First-principles data

Nb2W2S5Te2Se (space group Pm) | PET-OMat-S (machine-learned potential) (remark: doubtful: it includes the strain energy of another functional's geometry) | ΔH_mix relative to Nb₂W₂S₅Se₃ (Pm) and Nb₂W₂S₅Te₃ (Pm): -1.936 meV per atom
ordered NbWS₂.₅Te₀.₅Se (space group Pm, no. 6) | PBE+D3(BJ) | ΔH_mix relative to Nb₂W₂S₅Se₃ (Pm) and Nb₂W₂S₅Te₃ (Pm): -5.682 meV per atom